Calculations on ZnGeAsP (space group Cc, no. 9) (at 300 K) with DFT-r2SCAN yield a cubic forces at classical thermal displacements percent of harmonic of 16, a four phonon percent of heat carrying phonons scattering of 7 and a tunnelling percent of conductivity of 0.00.
With DFT-r2SCAN, we obtain for Mg2SnS4 (space group Pnma) (at 600 K) a cubic forces at classical thermal displacements percent of harmonic of 26, a four phonon percent of heat carrying phonons scattering of 12 and a tunnelling percent of conductivity of 25.
With DFT-r2SCAN, we obtain for thoreaulite (SnTa2O6) (at 600 K) a cubic forces at classical thermal displacements percent of harmonic of 21, a four phonon percent of heat carrying phonons scattering of 24 and a tunnelling percent of conductivity of 37.
Calculations on Y2Be2GeO7 (space group P-421m, no. 113) (at 600 K) with DFT-r2SCAN yield a cubic forces at classical thermal displacements percent of harmonic of 21, a four phonon percent of heat carrying phonons scattering of 11 and a tunnelling percent of conductivity of 26.
Calculations on SrMn2As2 (space group I4/mmm, no. 139) (at 600 K) with DFT-r2SCAN yield a cubic forces at classical thermal displacements percent of harmonic of 29, a four phonon percent of heat carrying phonons scattering of 27 and a tunnelling percent of conductivity of 9.
With DFT-r2SCAN, we obtain for GdPtSb (space group F-43m, no. 216) (at 300 K) a cubic forces at classical thermal displacements percent of harmonic of 16, a four phonon percent of heat carrying phonons scattering of 9 and a tunnelling percent of conductivity of 2.
Calculations on LaIn3S6 (space group P21/m, no. 11) (at 300 K) with DFT-r2SCAN yield a cubic forces at classical thermal displacements percent of harmonic of 19, a four phonon percent of heat carrying phonons scattering of 9 and a tunnelling percent of conductivity of 22.
Calculations on perovskite barium zirconium sulfide (at 300 K) with r²SCAN+rVV10 yield a cubic forces at classical thermal displacements percent of harmonic of 18, a four phonon percent of heat carrying phonons scattering of 9 and a tunnelling percent of conductivity of 22.
Calculations on Ta2Te3 (space group C2/m, no. 12) (at 300 K) with r²SCAN+rVV10 yield a cubic forces at classical thermal displacements percent of harmonic of 16, a four phonon percent of heat carrying phonons scattering of 3 and a tunnelling percent of conductivity of 1.
With r²SCAN+U, we obtain for BaCoNb2O8 (space group P-1, no. 2) (at 600 K) a cubic forces at classical thermal displacements percent of harmonic of 21, a four phonon percent of heat carrying phonons scattering of 24 and a tunnelling percent of conductivity of 38.
Calculations on olivine-type NaErGeO4 (at 300 K) with DFT-r2SCAN yield a cubic forces at classical thermal displacements percent of harmonic of 15, a four phonon percent of heat carrying phonons scattering of 5 and a tunnelling percent of conductivity of 6.
Calculations on luzonite Ga3AlAs4 (space group P-43m) (at 600 K) with DFT-r2SCAN yield a cubic forces at classical thermal displacements percent of harmonic of 22, a four phonon percent of heat carrying phonons scattering of 18 and a tunnelling percent of conductivity of 1.
Calculations on BaNiNpO6 (space group C2, no. 5) (at 600 K) with r²SCAN+U yield a cubic forces at classical thermal displacements percent of harmonic of 22, a four phonon percent of heat carrying phonons scattering of 12 and a tunnelling percent of conductivity of 21.
Calculations on Ce3ZnAlS7 (space group P63, no. 173) (at 600 K) with DFT-r2SCAN yield a cubic forces at classical thermal displacements percent of harmonic of 25, a four phonon percent of heat carrying phonons scattering of 12 and a tunnelling percent of conductivity of 29.
Calculations on MgCo2V2O8 (space group C2/m, no. 12) (at 300 K) with r²SCAN+U yield a cubic forces at classical thermal displacements percent of harmonic of 15, a four phonon percent of heat carrying phonons scattering of 4 and a tunnelling percent of conductivity of 5.
With r²SCAN+U, we obtain for MnCrF4 (space group P21/c) (at 300 K) a cubic forces at classical thermal displacements percent of harmonic of 22, a four phonon percent of heat carrying phonons scattering of 17 and a tunnelling percent of conductivity of 17.
Calculations on Sr2PN3 (space group Cmce, no. 64) (at 600 K) with DFT-r2SCAN yield a cubic forces at classical thermal displacements percent of harmonic of 20, a four phonon percent of heat carrying phonons scattering of 9 and a tunnelling percent of conductivity of 11.
With DFT-r2SCAN, we obtain for YSiBO5 (space group P31, no. 144) (at 600 K) a cubic forces at classical thermal displacements percent of harmonic of 17, a four phonon percent of heat carrying phonons scattering of 16 and a tunnelling percent of conductivity of 38.
With DFT-r2SCAN, we obtain for LiGaSi (space group F-43m, no. 216) (at 300 K) a cubic forces at classical thermal displacements percent of harmonic of 18, a four phonon percent of heat carrying phonons scattering of 15 and a tunnelling percent of conductivity of 1.
Calculations on Ag3P11 (space group Cm, no. 8) (at 300 K) with DFT-r2SCAN yield a cubic forces at classical thermal displacements percent of harmonic of 17, a four phonon percent of heat carrying phonons scattering of 8 and a tunnelling percent of conductivity of 6.
With DFT-r2SCAN, we obtain for BaMnPF (space group P4/nmm, no. 129) (at 300 K) a cubic forces at classical thermal displacements percent of harmonic of 20, a four phonon percent of heat carrying phonons scattering of 6 and a tunnelling percent of conductivity of 1.
Calculations on thorium(IV) phosphide (Th3P4) (space group I-43d, no. 220) (at 600 K) with DFT-r2SCAN yield a cubic forces at classical thermal displacements percent of harmonic of 20, a four phonon percent of heat carrying phonons scattering of 8 and a tunnelling percent of conductivity of 10.
Calculations on Mg2HfO4 (space group C2/m, no. 12) (at 600 K) with DFT-r2SCAN yield a cubic forces at classical thermal displacements percent of harmonic of 21, a four phonon percent of heat carrying phonons scattering of 16 and a tunnelling percent of conductivity of 8.
With DFT-r2SCAN, we obtain for indium phosphate (InPO4) (space group I41/amd, no. 141) (at 600 K) a cubic forces at classical thermal displacements percent of harmonic of 17, a four phonon percent of heat carrying phonons scattering of 13 and a tunnelling percent of conductivity of 16.